Calculated properties

Formula  Symmetry  System  Functional  Frequency at 50% cumulative lattice thermal conductivity for 100 nm grains [1/cm]  Frequency at 90% cumulative lattice thermal conductivity for 100 nm grains [1/cm]
double perovskite Ba2CaTeO6  -  at a temperature of 300 K  DFT (r2SCAN)  87  283
Lu3ScO6  R-3, No. 148  at a temperature of 300 K  DFT (r2SCAN)  72  142
SrCa4O5  C2/m  at 300 K  DFT (r2SCAN)  117  288
Li4SeO5  C2/c  at 300 K  DFT (r2SCAN)  91  201
Ca3SeS2  P-3m1, No. 164  at a temperature of 300 K  DFT (r2SCAN)  114  201
MgNiW2O8  P1, No. 1  at a temperature of 300 K  r2SCAN+U  71  255
Cu2PdO4  P-1  at 600 K  DFT (r2SCAN)  97  229
NaBa2AgO4  P4/mmm  at 300 K  DFT (r2SCAN)  78  278
AgCrF6  P-1, No. 2  at a temperature of 300 K  r2SCAN+U  53  230
YS2  P2_1/c, No. 14  at a temperature of 600 K  DFT (r2SCAN)  76  178
HfS2  P21/m  at 600 K  DFT (r2SCAN)  68  231
Ca2GaVO6  P2_1/c, No. 14  at a temperature of 300 K  DFT (r2SCAN)  105  279
CdSb2  I4122  at 600 K  r2SCAN+rVV10  32  76
BaGe2As2  P4_2mc, No. 105  at a temperature of 300 K  r2SCAN+rVV10  39  100
La2MnN3  Immm, No. 71  at a temperature of 300 K  DFT (r2SCAN)  114  319
PtCrSbO6  P42nm  at 600 K  r2SCAN+U  109  231